Simulation summary

We ran r²SCAN on hexagonal Pd3Ni3Mo [P63/m] and found that its EFG Vzz (Mo) is -1.73 ×10²¹ V/m², its (Vxx − Vyy)/Vzz at the Mo site is 0.00, its absolute value of the nuclear quadrupole coupling constant of molybdenum is 0.919 MHz, its highest Mo NQR frequency is 0.276 MHz, its EFG Vzz (Ni) is -2.56 ×10²¹ V/m² and its (Vxx − Vyy)/Vzz at the Ni site is 0.93.
When triclinic OsAg2BaCl8 [P-1] is calculated with r2SCAN+rVV10, the energy above the convex hull is 56 meV atom⁻¹, the energy of cohesion is 3.52 eV per atom, the crystallographic density Dx is 4.67 g/cc and the formation energy with SOC is -1.216 eV per atom.
When trigonal calcium metavanadate [P-31m] is calculated with r2SCAN shifted to the HSE06 gap, the direct absorption edge (α = 1 μm⁻¹) is 3.22 eV, the calculated optical absorption onset relative to Eg is 0.13 eV, the direct absorption edge (α = 10 μm⁻¹) is 3.31 eV, the direct absorption coefficient at 589 nm is 0.00 per μm and the photovoltaic efficiency limit of a 0.5 μm film from direct optical transitions is 2.6 %.
When tetragonal RuNiNb6 [I4/mmm] is calculated with r²SCAN, the hyperbolic bandwidth is 0.00 eV and the mean interband ε″ (800–2500 nm) is 73.